First-principles data

SnSi4C5 (P3m1), Bi substituting for Sn, 1 in 4 | PBE (remark: doubtful: it includes the strain energy of another functional's geometry) | ΔE$_{sub}$ 2.93 eV
ordered W$_{0.25}$Mo$_{0.75}$S$_{1.25}$Se$_{0.75}$ (#8), Cr$_{Mo}$ defect (site 1 of 3), 1 out of 6 | PBE (remark: doubtful: it includes the strain energy of another functional's geometry) | ΔE$_{sub}$ 0.86 eV
CsO (#71), S$_{O}$ defect, 1 out of 16 | RPBE+D3 (remark: doubtful: it includes the strain energy of another functional's geometry) | ΔE$_{sub}$ -0.28 eV
CdSiCTe (#156), Al$_{Si}$ defect, 1 out of 9 | PBEsol | ΔE$_{sub}$ -0.63 eV
TiS$_{3}$ (#11), P$_{S}$ defect (site 2 of 3), 1 out of 24 | r2SCAN+D3(BJ)-ATM (remark: doubtful: it includes the strain energy of another functional's geometry) | ΔE$_{sub}$ 2.39 eV
Cu$_{2}$AgNaBa$_{2}$O$_{4}$ (#2), Pb$_{Cu}$ defect (6-fold site), 1 out of 6 | r2SCAN (remark: doubtful: it includes the strain energy of another functional's geometry) | ΔE$_{sub}$ 1.18 eV
InAl3N4 (P3m1), Ge substituting for Al (site 1 of 3), 1 in 12 | r2SCAN | ΔE$_{sub}$ 3.93 eV
PdCoIr2Si8 (Cmmm), Pt substituting for Ir, 1 in 4 | PET-OMat-S (machine-learned potential) | ΔE$_{sub}$ 0.08 eV
K$_{5}$Te$_{3}$ (#2), Bi$_{Te}$ defect (10-fold site), 1 out of 12 | revPBE (remark: doubtful: it includes the strain energy of another functional's geometry) | ΔE$_{sub}$ 1.99 eV
GeBi$_{2}$Te$_{4}$ (#160), Sb$_{Ge}$ defect, 1 out of 4 | rVV10 | ΔE$_{sub}$ 0.30 eV
InMg$_{3}$Ca$_{2}$ (#166), Sn$_{Mg}$ defect, 1 out of 12 | PBEsol | ΔE$_{sub}$ -1.01 eV
WC (#71), Ge$_{C}$ defect, -1.5% biaxial strain in the (110) plane, 1/16 doping | PBEsol | ΔE$_{sub}$ 3.65 eV
Cu$_{2}$SrSb$_{2}$ (#67), Cd$_{Sb}$ defect (5-fold site), 1 out of 12 | PBEsol | ΔE$_{sub}$ 1.21 eV
Ta3WN4 (P-6m2), Bi substituting for W, 1 in 4 | PBE | ΔE$_{sub}$ 4.02 eV
TiNbRu4Al2 (R-3m), Zn substituting for Al, 1 in 8 | r2SCAN+D3(BJ)+SOC (remark: doubtful: it includes the strain energy of another functional's geometry) | ΔE$_{sub}$ 1.89 eV
Al (I4/mmm), Ag substituting for Al, 1 in 36 | MACE-MPA-0 (machine-learned potential) | ΔE$_{sub}$ 0.08 eV
SnSi2CGe2 (P1), Ga substituting for Sn (next to 2 C and 2 Ge), 1 in 6 | LDA (remark: doubtful: it includes the strain energy of another functional's geometry) | ΔE$_{sub}$ -0.71 eV
1T-TaS$_{2}$, P$_{S}$ defect, 1 out of 18 | PET-MAD-S 1.6 (machine-learned potential) (remark: doubtful: it includes the strain energy of another functional's geometry) | ΔE$_{sub}$ 1.49 eV
Ir$_{2}$Sr (#227), Au$_{Ir}$ defect, 1 out of 16 | PBEsol (remark: doubtful: it includes the strain energy of another functional's geometry) | ΔE$_{sub}$ -0.87 eV
ordered Al$_{0.75}$Ga$_{0.25}$Sb$_{0.5}$As$_{0.5}$ (#42), Si$_{Ga}$ defect, 1 out of 4 | PBE+D3 (remark: doubtful: it includes the strain energy of another functional's geometry) | ΔE$_{sub}$ 1.20 eV
romarchite (SnO), P$_{O}$ defect, 1 out of 16 | PBE+D3(BJ) | ΔE$_{sub}$ 4.83 eV
Ga$_{2}$InAsSb$_{2}$ (#156), Sn$_{Ga}$ defect (next to 3 As and 1 Sb), 1 out of 8 | LDA (remark: doubtful: it includes the strain energy of another functional's geometry) | ΔE$_{sub}$ 0.56 eV
SnSi3O8 (Pmmm), Al substituting for Si (site 1 of 3), 1 in 9 | PBEsol | ΔE$_{sub}$ 1.06 eV
Nb4CN3 (Cmm2), H substituting for C, 1 in 4 | PET-OMat-S (machine-learned potential) | ΔE$_{sub}$ 1.71 eV
trigonal Te (P3121), I substituting for Te, 1 in 27 | LDA (remark: doubtful: it includes the strain energy of another functional's geometry) | ΔE$_{sub}$ -0.15 eV
ordered Ge$_{1.5}$Si$_{1.5}$N$_{4}$ (#9), O$_{N}$ defect (site 5 of 8), 1 out of 16 | LDA (remark: doubtful: it includes the strain energy of another functional's geometry) | ΔE$_{sub}$ -0.18 eV
GaAl$_{2}$In$_{3}$N$_{6}$ (#8), As$_{N}$ defect (site 4 of 4), 1 out of 24 | PET-OMat-S+D3(BJ) (machine-learned potential) | ΔE$_{sub}$ 3.51 eV
hcp Mg (#194), Li$_{Mg}$ defect, 1 out of 36 | PBEsol (remark: doubtful) | ΔE$_{sub}$ -0.09 eV
Sc3InGa2N6 (Cm), Si substituting for Ga (site 2 of 2), 1 in 4 | PET-OMAD-S (machine-learned potential) | ΔE$_{sub}$ -0.77 eV
Th$_{3}$YP$_{8}$ (#6), As$_{P}$ defect (site 7 of 8), 1 out of 16 | SevenNet-0 (machine-learned potential) | ΔE$_{sub}$ 0.17 eV
CdCaF$_{4}$ (#123), Y$_{Cd}$ defect, 1 out of 4 | PET-OMat-S (machine-learned potential) | ΔE$_{sub}$ -5.47 eV
YCI, Te$_{I}$ defect in a sheet, 1 out of 8 | PBE | ΔE$_{sub}$ 1.10 eV